Calculated properties

* Ni4CdSc (space group F-43m), +2% strain along the [001] axis, no transverse cell relaxation: DFT (r2SCAN) average nearest-neighbour interatomic distance 2.542 angstrom, shortest Ni nearest-neighbour distance 2.399 angstrom, longest Ni–X distance (X = first-shell neighbor) 2.442 angstrom
* CdLiPS4 (space group I-4), using the LiCdPSe4 cell parameters: DFT (r2SCAN) average nearest-neighbour interatomic distance 2.224 angstrom, average distance from the S site to its first coordination shell 2.066 angstrom
* Ag2MgGeSSe3 (space group Cm), using the MgAg2SiSSe3 cell parameters: hybrid DFT (HSE06) average nearest-neighbour interatomic distance 2.378 angstrom, mean distance between the germanium site and the 4 closest atoms 2.328 angstrom
* CuZnV2 (space group P4mm), using the V2AuCu cell parameters: DFT (r2SCAN) average nearest-neighbour interatomic distance 2.552 angstrom, mean distance between the zinc site and the 14 closest atoms 2.817 angstrom